We ran LAK on r²SCAN geometries on an O atom (bonded to 2 In and 2 Ga at 1.86 to 2.56 Å) in amorphous In-Ga oxide (In:Ga = 1:2) (defect-free, quenched sample 1) (remark: such values missed their lab check; a learned potential made the glass) and found that its ¹⁷O QCC (C_Q) is 3.57 MHz.

When gaseous AlCl2(StBu) (name: (tert-butanethiolato)dichloroaluminium) is calculated with ωB97X-D3(BJ), the Al–Cl interatomic distance (central atom to ligand) is 2.085 angstrom, the Al–S separation is 2.140 angstrom, the chlorine–aluminum–chlorine angle is 117 degrees, the smallest Cl–Al–S bond angle is 116 degrees and the maximum Cl-Al-S angle is 127 degrees.